First-principles data

At the GGA-PBE level, ZnMgSi2N4 [P21] shows a mean interatomic distance between nitrogen and its 2 nearest neighbouring atoms of 1.760 angstrom.